Q: What does HSE06 on r²SCAN geometries give for an O atom (bonded to 2 Ga and 1 Zn; 2.78 Å from the defect) at interstitial H (charge +1; as a hydroxyl; nearest metals Zn at 2.4 Å, Ga at 2.5 Å, Ga at 2.6 Å, In at 2.8 Å and In at 3.0 Å) in low-density non-crystalline InGaZnO4 (mass density 4.75 g/cm³) (remark: such values missed their lab check; a learned potential made the glass; includes a lasting rearrangement of the glass)?
A: The C_Q (e²qQ/h) of ¹⁷O is 5.38 MHz.